Simulation summary

With DFT-PBEsol, we obtain for CrMoN2 (P-3m1, No. 164) (+2.4% biaxial strain in the (0001) plane) (remark: doubtful) a density of states within about 0.2 eV of the Fermi level of 0.719 states/eV per atom and a mean Fermi velocity of 4.051 10⁵ m/s.

Calculations on Cu6CSe (P-6m2, No. 187) (at 12 GPa) with AM05 yield a density of states within about 0.2 eV of the Fermi level of 0.197 states/eV per atom.

With DFT-PBE, we obtain for SrTiNi2P2 (R3m, No. 160) a density of states within about 0.2 eV of the Fermi level of 0.375 states/eV per atom.

Calculations on AlBP2 (P-3m1, No. 164) with rSCAN yield a density of states within about 0.2 eV of the Fermi level of 0.300 states/eV per atom.

Calculations on Au3Cu3In2Sn (P3m1) (on the lattice of Au3Ag3In2Sn) with DFT-PBE yield a density of states within about 0.2 eV of the Fermi level of 0.445 states/eV per atom.

Calculations on TaNb2WRu2 (P4mm, No. 99) (+0.75% biaxial strain in the (110) plane) with DFT-r2SCAN yield a density of states within about 0.2 eV of the Fermi level of 0.825 states/eV per atom, an energy relative to the unstrained cell of 1.887 meV/atom and a mean in-plane stress, positive in tension of 2.671 GPa.

With DFT (LDA), we obtain for Mn6AgZnN2 (P4/mmm, No. 123) (+2% uniaxial strain along [110]) a density of states within about 0.2 eV of the Fermi level of 1.010 states/eV per atom, a spin polarisation near the Fermi level of -14.89 %, a largest spin moment on one atom of 2.636 μB, an energy relative to the unstrained cell of 3.861 meV/atom and a uniaxial stress, positive in tension of 5.910 GPa.

With vdW-DF-cx, we obtain for Ni3Zn3Sn2 (Pmm2, No. 25) a density of states within about 0.2 eV of the Fermi level of 0.433 states/eV per atom.

Calculations on Ta3W2C5 (I4/mmm, No. 139) (-1.6% biaxial strain in the (001) plane) with DFT-r2SCAN yield a density of states within about 0.2 eV of the Fermi level of 0.307 states/eV per atom.

With DFT-PBEsol, we obtain for NbMoN2 (P-3m1, No. 164) (-1.5% biaxial strain in the (0001) plane) a density of states within about 0.2 eV of the Fermi level of 0.442 states/eV per atom, an energy relative to the unstrained cell of 10.78 meV/atom and a mean in-plane stress, positive in tension of -10.95 GPa.

Calculations on BaVO2S (Pmm2, No. 25) (+1.5% uniaxial strain along [010]) with DFT-PBE yield a density of states within about 0.2 eV of the Fermi level of 0.423 states/eV per atom, a spin polarisation near the Fermi level of 87.64 %, a largest spin moment on one atom of 0.911 μB and a uniaxial stress, positive in tension of 0.881 GPa.

With DFT-PBEsol, we obtain for Ge2Si3C3Sn2 (R3m, No. 160) a density of states within about 0.2 eV of the Fermi level of 0.179 states/eV per atom.